GaN: the GaN(10−10) surface with 2 Cl and 1 H added, structure cf9947
functional: r2SCAN
energy change from the start: -0.76 eV

AlN: AlN with 3 H added, in charge state +1, structure 331a74
functional: PBEsol
energy change from the start: 0.00 eV

Si: the Si(001) surface with 1 N, 1 O and 1 Si added, structure 6b627e
functional: r2SCAN
energy change from the start: 0.39 eV

SiC: 4H-SiC with 3 C and 1 O added, and 2 Si removed, structure 603d1a
functional: r2SCAN
energy change from the start: -1.84 eV

Cu: the Cu(100) surface with 2 Cu and 1 Si added, structure 3d49b8
functional: r2SCAN
energy change from the start: -0.83 eV

ZrO2: monoclinic ZrO2 with 2 Cl and 1 F added, and 2 O removed, in charge state +1, structure b1a98b
functional: PBEsol
energy change from the start: -1.85 eV

InSe: monolayer InSe with 1 Au and 2 O added, and 1 Se removed, structure 44cd9b
functional: PBEsol
energy change from the start: -3.01 eV

Ge: the Ge(001) surface with 3 O and 1 P added, structure 981a0e
functional: PBEsol
energy change from the start: -0.50 eV

BN: monolayer hexagonal BN with 2 B removed, structure 0c0a55
functional: r2SCAN
energy change from the start: -1.94 eV

HfO2: polar orthorhombic HfO2 with 1 N, 1 Y and 1 H added, and 1 Hf and 1 O removed, in charge state −1, structure 5f472d
functional: PBEsol
energy change from the start: -0.99 eV

MoS2: monolayer MoS2 with 2 O and 2 H added, and 2 S removed, structure 5e2f5c
functional: PBEsol
energy change from the start: -2.21 eV

WS2: monolayer WS2 with 1 O and 2 H added, and 2 W removed, structure c3795e
functional: PBEsol
energy change from the start: 0.29 eV

low quartz (SiO₂) incorporating an additional 1 N and 3 H (defect charge +1, geometry 504557)
functional: PBEsol
energy change from the start: -5.90 eV

Al2O3: α-Al2O3 with 1 C and 2 H added, structure f64990
functional: PBEsol
energy change from the start: -0.06 eV

MgO: MgO with 1 B and 2 H added, and 1 Mg removed, in charge state +1, structure 54b2a8
functional: PBEsol
energy change from the start: -2.12 eV